At the DD-PBE0 on HSE06 geometries level, a C-for-Al substitution complexed with a Ca-for-Al substitution in α-aluminum oxide (-3 charge state, S = 1/2, symmetry close to C1) shows a net spin on all the Al atoms of 0.04 electrons, a net spin on all the C atoms of 0.74 electrons, a net spin on all the Ca atoms of 0.00 electrons and a net spin on all the O atoms of 0.22 electrons.
At the HSE06 level, Ge on Al's site next to Ge on Al's site in wurtzite AlN (space group P63mc) (charge -1, spin 1/2, about Cs symmetry) (remark: this charge is never the stable one) shows a net spin on all the Al atoms of 0.13 electrons, a net spin on all the Ge atoms of 0.38 electrons and a net spin on all the N atoms of 0.49 electrons.